Computed values

1. InGaZnO4 (IGZO) [P2/m, monoclinic], vacancy on the Zn sublattice, Ga and Zn ordered in rows, charge +1, spin 1/2, about C1 symmetry, nucleus: In with 6 O at 2.09 to 2.37 Å, 2.37 Å from the atom with the most spin: DFT-HSE06 (remark: the state is in doubt; the isotropic part lacks core polarization) principal ¹¹⁵In hyperfine coupling constant of smallest magnitude -41.1 MHz, intermediate-magnitude principal value of the ¹¹⁵In hyperfine tensor -61.5 MHz, largest-magnitude principal value of the ¹¹⁵In hyperfine tensor -62.8 MHz
2. cubic indium oxide, N-N pair (N(O)–N(O)), charge +3, spin 1/2, about C1 symmetry, nucleus: In with 5 O at 2.09 to 2.20 Å and 1 N at 2.45 Å, 2.45 Å from the atom with the most spin: DFT-HSE06 (remark: the isotropic part lacks core polarization) principal ¹¹⁵In hyperfine coupling constant of smallest magnitude 64.8 MHz, intermediate-magnitude principal value of the ¹¹⁵In hyperfine tensor 67.1 MHz, largest-magnitude principal value of the ¹¹⁵In hyperfine tensor 117 MHz
3. zinc-blende indium phosphide [F-43m, cubic], vacancy-vacancy pair (V(P)–V(In)), charge +1, spin 1/2, about Cs symmetry, nucleus: In with 4 P at 2.54 to 2.57 Å, 2.56 Å from the atom with the most spin: DFT-HSE06 (remark: the isotropic part lacks core polarization) principal ¹¹⁵In hyperfine coupling constant of smallest magnitude -100 MHz, intermediate-magnitude principal value of the ¹¹⁵In hyperfine tensor -101 MHz, largest-magnitude principal value of the ¹¹⁵In hyperfine tensor -106 MHz